DFT results

When vacancy-mediated Nb diffusion in ZrSi2 (zirconium disilicide) [Cmcm] (on Zr's site, paired with a vacancy of Zr, axes c < a < b) is calculated with PBEsol on r²SCAN geometries (remark: not checked against measurements; activation energies built on it missed their lab check), the Em in the (010) plane is 5.64 eV, the upper bound on the migration barrier for three-dimensional diffusion is 5.88 eV and the highest saddle-point energy for solute jumps, relative to the most stable solute–vacancy pair is 5.76 eV.

When Hf/N-terminated HfN(100) with adsorbed HfNF2 is calculated with rev-vdW-DF2, the d(Hf_ads–N_surf), shortest is 2.09 angstrom, the shortest hafnium-hafnium bond from adsorbate to surface is 3.00 angstrom, the d(F_ads–Hf_surf), shortest is 2.22 angstrom, the d(N_ads–Hf_surf), shortest is 2.01 angstrom, the length of the Hf–F bond in the adsorbed state is 2.09 angstrom and the length of the Hf–N bond in the adsorbed state is 1.87 angstrom.